Crystal & Case & Functional & Remark & ¹⁷O NMR quadrupolar coupling parameter C_Q [MHz] \\
\hline
low-density non-crystalline InGaZnO$_{4}$ (mass density 5.24 g/cm³) & O atom (bonded to 2 In and 2 Zn at 1.97 to 2.23 Å), undefected host, quenched structure no. 4 & LAK on r2SCAN geometries & such values missed their lab check; a learned potential made the glass & -2.00 \\